Computed values

1. Mo3S3Se2Te (Cm): r2SCAN+D3(BJ) lattice constant a 16.94 angstrom, b-axis length 3.276 angstrom, unit cell dimension c 6.772 angstrom, density ρ 6.163 g/cm^3, average nearest-neighbor distance 2.460 angstrom, β angle of the conventional unit cell 106.2 deg
2. hexagonal CdTe, (10-10) in-plane biaxial strain of -1.6%: r2SCAN conduction-band effective mass 0.10 m0 [measured: unstrained CdTe (F-43m): electron mass 0.11 m_e (density-of-states)]
3. Al<sub>9</sub>NiRu<sub>2</sub>Cu<sub>4</sub> (#99): PET-OMat-S (machine-learned potential) elastic constant C<sub>44</sub> 50.32 GPa, VRH Poisson's ratio 0.396, polycrystalline P-wave velocity 5.347 km/s, shear sound speed (polycrystalline) 2.221 km/s, θ<sub>D</sub> from elastic constants 313.8 K
4. RuB (P-6m2): mTASK DOS within ~0.2 eV of E<sub>F</sub> 0.238 states/eV per atom, average v<sub>F</sub> 7.661 10⁵ m/s
5. PdZr<sub>6</sub>Se<sub>2</sub> (#189): r2SCAN lattice constant a 7.523 angstrom, unit cell dimension c 3.696 angstrom, density ρ 7.439 g/cm^3, average nearest-neighbor distance 2.791 angstrom, shortest Pd–neighbor distance in the first coordination shell 2.669 angstrom, first-shell Pd bond distance (max.) 2.669 angstrom
6. AlHg<sub>2</sub>AgSe<sub>2</sub>S<sub>2</sub> (#1): PET-OMAD-S (machine-learned potential) (remark: without LO-TO splitting) highest optical phonon frequency at Γ 409 cm-1
7. ordered In<sub>0.2</sub>Al<sub>0.8</sub>As<sub>0.8</sub>Sb<sub>0.2</sub> (#119): SCAN atomic volume 25.1 Å3/atom
8. C<sub>3</sub>H<sub>3</sub>BrN<sub>2</sub>O<sub>3</sub> (#11), (001) in-plane biaxial strain of +1%: HISS conduction-band effective mass 4.22 m0
9. TiSeS (#115): GFN1-xTB (tight binding) theoretical E<sub>gap</sub> 0.00 eV
10. Ni<sub>2</sub>CoTa (#38), (001) in-plane biaxial strain of +3%: TM DOS within ~0.2 eV of E<sub>F</sub> 0.471 states/eV per atom, strain energy per atom 28.41 meV/atom, average of the two in-plane principal stresses (tension taken as positive) 12.36 GPa
11. Hg<sub>5</sub>MgTe<sub>6</sub> (#156), +1.5% strain applied along the [11-20] axis: SevenNet-l3i5 (machine-learned potential) strain energy per atom 0.745 meV/atom, longitudinal stress in uniaxial tension (+) or compression (−) 0.431 GPa
12. Ba2NiAl (R3m), on the lattice of Ba2PtAl: r2SCAN DOS within ~0.2 eV of E<sub>F</sub> 1.117 states/eV per atom, average v<sub>F</sub> 2.644 10⁵ m/s